## (21-1) FeGaO4 surface (P2_1/c)
r²SCAN results
surface energy: 1.22 J/m2